{"formula": "asymmetric 21.8° tilt grain boundary about [0001], (5 -8 3 0)/(1 -1 0 0) in hcp Ru", "xc": "DFT (PBEsol)", "remark": "not checked against measurements", "grain boundary energy [J/m²]": 2.18}
{"formula": "the Σ99 (557)[1-10] symmetric tilt grain boundary in fcc Rh", "xc": "RPBE", "remark": "the same calculation in r2SCAN missed its lab check", "grain boundary energy [J/m²]": 1.086}
{"formula": "CSL Σ3 asymmetric tilt grain boundary (22-1)/(001), common axis [1-10], in fcc gold", "xc": "RPBE", "remark": "the same calculation in r2SCAN missed its lab check", "grain boundary energy [J/m²]": 0.218}
{"formula": "the Σ3 (11-1)/(-1-15)[1-10] asymmetric tilt grain boundary in fluorite NiSi2", "xc": "RPBE", "remark": "not checked against measurements", "grain boundary energy [J/m²]": 0.494}
{"formula": "Σ11 (332)[1-10] symmetric tilt grain boundary in rock-salt TiN", "xc": "r2SCAN meta-GGA", "remark": "not checked against measurements", "grain boundary energy [J/m²]": 2.305, "excess volume per area [Å]": 0.46}
{"formula": "Σ21 (111) twist grain boundary in fcc Ag", "xc": "RPBE", "remark": "the same calculation in r2SCAN missed its lab check; sensitive to the k-points", "grain boundary energy [J/m²]": 0.168}
{"formula": "(10-14)[1-210] symmetric tilt grain boundary in hcp Zr", "xc": "DFT (PBEsol)", "remark": "the same calculation in r2SCAN missed its lab check; may depend on the cell's size; the boundary is a wide layer", "grain boundary energy [J/m²]": 0.599}
{"formula": "Σ17 (530)[001] symmetric tilt grain boundary in β-Sn", "xc": "RPBE", "remark": "the same calculation in r2SCAN missed its lab check; may depend on the cell's size; the boundary is a wide layer", "grain boundary energy [J/m²]": 0.168}
{"formula": "Σ21 (541)[-111] symmetric tilt grain boundary in bcc Mo", "xc": "RPBE", "remark": "the same calculation in r2SCAN missed its lab check", "grain boundary energy [J/m²]": 1.749}
{"formula": "Σ33 (441)[1-10] symmetric tilt grain boundary in rock-salt MgO", "xc": "HSE06 hybrid DFT", "remark": "not checked against measurements", "grain boundary energy [J/m²]": 2.216}
{"formula": "asymmetric 48.2° grain boundary (5 -7 1)/(-1 -1 1) (Σ15) in L12 Al3Lu", "xc": "DFT (PBEsol)", "remark": "not checked against measurements", "grain boundary energy [J/m²]": 0.95}
{"formula": "asymmetric 48.9° grain boundary (1 -4 0)/(-10 -2 7) (Σ51) in bcc W", "xc": "RPBE", "remark": "not checked against measurements", "grain boundary energy [J/m²]": 2.6}
{"formula": "the Σ35 (513)[11-2] symmetric tilt grain boundary in L12 Al3Sc", "xc": "DFT (PBEsol)", "remark": "not checked against measurements", "grain boundary energy [J/m²]": 1.006}
{"formula": "(11-22) twin boundary in WC-type TaN", "xc": "RPBE", "remark": "not checked against measurements", "grain boundary energy [J/m²]": 2.413}
{"formula": "CSL Σ3 asymmetric tilt grain boundary (55-1)/(117), common axis [1-10], in fcc copper", "xc": "RPBE", "remark": "the same calculation in r2SCAN missed its lab check", "grain boundary energy [J/m²]": 0.450}
{"formula": "Σ7 (321)[-111] symmetric tilt grain boundary in diamond-cubic Ge", "xc": "HSE06 hybrid DFT", "remark": "not checked against measurements", "grain boundary energy [J/m²]": 0.613}